Calculations on CoFe₂P (space group I4̄) with r2SCAN with spin–orbit coupling yield an orbital moment of Co for c-axis magnetisation of 0.046 μB and a m_orb(Co) for M ∥ a of 0.053 μB.
With r2SCAN shifted to the HSE06 gap, we obtain for Sn₃ZrLi₂S₆ (space group C2/m) a b-axis refractive index at 589 nm of 3.53, a refractive index for 589 nm light polarised at an angle of 12° to the a-axis of 3.65 and a refractive index (589 nm, 28° from c) of 4.65.